Computed values

## BaGa (space group R-3m), -3% uniaxial strain along [11-20]
HSE results
calculated band-gap energy: 0.00 eV

## Sr2MgZn (space group P4mm)
PET-OMAD-S (machine-learned potential) results
formation enthalpy: -0.03 eV atom⁻¹

## ScAgCuSi (space group F-43m)
rMS-RPBEl results
average DOS within approximately ±0.2 eV of the Fermi level: 0.302 states/eV per atom
average vF: 7.844 10⁵ m/s

## In2Ga3BP6 (space group Pmm2)
r²SCAN results
mean atomic volume: 20.4 Å3/atom

## In2Ga3As4Sb (space group R3m)
GGA-PBEsol results
formation enthalpy: -0.17 eV atom⁻¹

## B5N2P2As (space group I-4m2), -3% uniaxial strain along [001]
GGA-PBEsol results
remark: without LO-TO splitting
highest optical phonon frequency at Γ: 928 1/cm

## Nb2MoAl9 (space group Fmmm)
r²SCAN results
remark: doubtful: the cell and its end members may not have kept one structure
ΔE_mix vs. I4/mmm NbAl3 and I4/mmm MoAl3: -4.450 meV atom⁻¹

## Au4In7Pd (space group P-43m)
rSCAN results
mean atomic volume: 23.0 Å3/atom

## CsBa2O6At (space group R-3), lattice fixed to that of RbBa2O6At
GGA-PBEsol results
lowest zone-centre optic mode frequency (negative when imaginary): 70.44 1/cm
average ε∞: 4.169
n∞ (orientational average): 2.042
Δn (ne − no): -0.032

## HfPt6Ga (space group P4/mmm)
LDA results
average DOS within approximately ±0.2 eV of the Fermi level: 0.539 states/eV per atom

## HgZn4Te5 (space group R3m), pressure: 1 GPa
r²SCAN results
calculated band-gap energy: 0.94 eV

## VPd (space group Pmma), -0.75% uniaxial strain parallel to [100]
HSE results
calculated band-gap energy: 0.00 eV

## Pb2CdSe2Te (space group P3m1)
MACE-MPA-0 (machine-learned potential) results
formation enthalpy: -0.49 eV atom⁻¹

## BaScGa (space group P4/nmm)
WC results
average DOS within approximately ±0.2 eV of the Fermi level: 0.557 states/eV per atom

## Sc4ZrZn (space group P4/mmm)
r²SCAN results
mean atomic volume: 22.6 Å3/atom

## MoAl7 (space group P2/m)
PET-OMAD-S (machine-learned potential) results
bulk elastic modulus: 104 GPa